First-principles data

| Formula | Symmetry | System | Functional | Remark | Workfunction [eV] |
|---|---|---|---|---|---|
| Y3Au2Ge4 | C2/m, #12 | (110) face, 8.0 Å film | LDA | - | 3.9 |
| TiNbMo | P3m1, #156 | (11-20) face, 11.2 Å film | GGA-PBEsol | - | 4.6 |
| V4ZnGeC2 | P-6m2, #187 | (11-20) face, 5.9 Å film | r²SCAN | - | 4.0 |
| ZnInF6 | R-3, #148 | (11-20) face, 10.5 Å film | r²SCAN | - | 10.3 |
| TaNb2CrN2 | P4/nmm, #129 | (100) face, 7.6 Å film | HSE06 | doubtful: this k-mesh is coarse for a metal | 3.7 |
| LaPdAuIn | R3m | (11-20) surface, 9.4 Å film | MS1 | - | 3.7 |
| TiNi4Cu3 | I4/mmm, #139 | (100) face, 3.6 Å film | HSE06 | - | 4.6 |
| TaPt2S3Se3 | Cm, #8 | 2D slab, 1 layer | r²SCAN | doubtful | 4.7 |
| SrMgAg | - | (100)-oriented film, about 9 Å thick (on the ordered crystal's own axes) | HSE06 | - | 3.0 |
| Zr2Ti3Si4 | P21/c, #14 | (010) face, 6.8 Å film | r²SCAN | - | 3.2 |
| ZrRuIrAl | F-43m, #216 | (110) face, 4.4 Å film | vdW-DF3-opt1 | - | 4.4 |
| Mg3La3IrPd2 | P-62m, #189 | (10-10) face, 19.4 Å film | v2-sregTM | - | 2.9 |
| HfZr4Zn | P4/mmm, #123 | (101) face, 12.2 Å film | HSE06 | - | 3.4 |
| La5SnTe4 | I4/m | (100) surface, 10.2 Å film | mBEEF | - | 2.9 |
| Ba2SrAu6 | P6/mmm, #191 | (10-10) face, 21.4 Å film | HSE06 | - | 3.1 |
| Ba3Ge4 | Immm, #71 | (010) face, 7.5 Å film | HSE06 | - | 3.2 |
| Sc2MnRh3 | Cmmm, #65 | (010) face, 6.6 Å film | GGA-PBEsol | - | 4.2 |
| LaY2Ni4Zn2 | C2/m | (010) surface, 8.2 Å film | vdW-DF3-opt1 | - | 3.6 |
| WNiSi | Pnma | (001) surface, 13.9 Å film | r²SCAN | - | 4.5 |
| Pd6Ge2Sb | P-62m, #189 | (10-10) face, 6.2 Å film | r²SCAN+SOC | - | 4.5 |
| Co3Pt4Ni | I4/mmm, #139 | (100) face, 5.7 Å film | GGA-PBEsol | - | 5.3 |
| HfVO4 | Pmmm, #47 | (001) face, 10.0 Å film | r²SCAN | - | 7.4 |
| MgPd5Ag4 | P4/mmm, #123 | (101) face, 9.3 Å film | HISS | - | 4.4 |
| NbRhPt3 | Cmcm, #63 | (001) face, 3.9 Å film | HSE06 | - | 5.0 |